Computed values

monoclinic AuCuInIrSc4 [P2/m, #10] by DFT-LDA → density of states within about 0.4 eV of the Fermi level 0.672 states/eV per atom
rhombohedral BSe3Te4Y8 [R-3m, #166] by DFT (PBEsol) → density of states within about 0.4 eV of the Fermi level 0.353 states/eV per atom
Ti8In2C3N3 [P-3m1], Al substituting for In, 25% Al by r2SCAN meta-GGA → density of states within about 0.4 eV of the Fermi level 0.328 states/eV per atom
rhombohedral titanium carbide Ti8C5 [R-3m, #166], gallium at the titanium position (Ga_Ti) (3-fold site), site fraction 1/16 by HSE12 → density of states within about 0.4 eV of the Fermi level 0.286 states/eV per atom
monoclinic MnFePd2Ni4 intermetallic [Pm, #6] by DFT-LDA → density of states within about 0.4 eV of the Fermi level 0.993 states/eV per atom, spin polarisation near the Fermi level -14.82 %, largest spin moment on one atom 3.463 μB
triclinic SrAu10Zn2 intermetallic [P-1, #2] by HSE06 hybrid DFT → density of states within about 0.4 eV of the Fermi level 0.246 states/eV per atom
hexagonal titanium zinc carbide Ti3ZnC2 [P63/mmc, #194], hafnium at the titanium position (Hf_Ti) (3-fold site), site fraction 1/24 by r2SCAN meta-GGA → density of states within about 0.4 eV of the Fermi level 0.434 states/eV per atom
BaMg2AgSi [Fmm2] by HSE06 hybrid DFT → density of states within about 0.4 eV of the Fermi level 0.374 states/eV per atom
orthorhombic Ir2NiCu2Al3 intermetallic [Cmm2, #35], cobalt at the nickel position (Co_Ni), site fraction 1/4 by DFT (PBEsol) → density of states within about 0.4 eV of the Fermi level 0.563 states/eV per atom, spin polarisation near the Fermi level -9.90 %, net spin moment of the cell 1.817 μB, largest spin moment on one atom 1.582 μB
cubic rhodium platinum germanide RhPtGe [F-43m, #216], neutral platinum-on-rhodium antisite defect (Pt_Rh), supercell of 24 atoms by r²SCAN+rVV10+SOC → density of states within about 0.4 eV of the Fermi level 0.305 states/eV per atom
rhombohedral rhodium bismuth sulfide RhBiS2 [R-3m, #166], neutral sulfur-on-rhodium antisite defect (S_Rh), supercell of 28 atoms by r2SCAN meta-GGA → density of states within about 0.4 eV of the Fermi level 0.255 states/eV per atom
tetragonal BaTaIr intermetallic [P4/nmm, #129] by r2SCAN meta-GGA → density of states within about 0.4 eV of the Fermi level 0.865 states/eV per atom
rhombohedral Sr2PtPd3 intermetallic [R-3m, #166], neutral palladium vacancy (V_Pd), supercell of 24 atoms by OFR2 → density of states within about 0.4 eV of the Fermi level 0.440 states/eV per atom
tetragonal Pt8CuAg intermetallic [P4/m, #83] by optB86b-vdW → density of states within about 0.4 eV of the Fermi level 1.148 states/eV per atom
D022 niobium trialuminide [I4/mmm, #139], copper at the aluminum position (Cu_Al) (site 2 of 2), site fraction 1/27 by HSE12 → density of states within about 0.4 eV of the Fermi level 0.199 states/eV per atom
TaNb5C3 [R3] by r2SCAN meta-GGA → density of states within about 0.4 eV of the Fermi level 0.370 states/eV per atom
A15 Nb3Si [Pm-3n, #223], bismuth at the silicon position (Bi_Si), x_Bi = 25% by r2SCAN meta-GGA → density of states within about 0.4 eV of the Fermi level 0.965 states/eV per atom
monoclinic silver vanadium titanium sulfide Ag2V2TiS6 [C2/m, #12] by BLYP → density of states within about 0.4 eV of the Fermi level 0.550 states/eV per atom
orthorhombic Ni3Cu2Ga intermetallic [Cmmm, #65], neutral gallium-on-copper antisite defect (Ga_Cu), supercell of 36 atoms by HSE06 hybrid DFT → density of states within about 0.4 eV of the Fermi level 0.314 states/eV per atom
NbWMoSe6 [Cm], Bi substituting for Se (site 3 of 6), 1 in 18 by r²SCAN+SOC → density of states within about 0.4 eV of the Fermi level 0.331 states/eV per atom
cubic IrRhZnGa intermetallic [F-43m, #216] by DFT (PBEsol) → density of states within about 0.4 eV of the Fermi level 0.284 states/eV per atom, shear modulus (Hill average) 100.4 GPa, Young's modulus (Hill average) 262.9 GPa, elastic constant C11 336.0 GPa, elastic constant C12 175.7 GPa, elastic constant C44 116.8 GPa
tetragonal niobium aluminum boride Nb4AlB [P4/mcc, #124] by rSCAN → density of states within about 0.4 eV of the Fermi level 0.544 states/eV per atom
Zr4Ru [I4/m], neutral Ru vacancy, 25-atom cell by DFT-LDA → density of states within about 0.4 eV of the Fermi level 1.139 states/eV per atom
orthorhombic strontium iridium indium germanide Sr2Ir4InGe3 [C222, #21] by DFT-LDA → density of states within about 0.4 eV of the Fermi level 0.450 states/eV per atom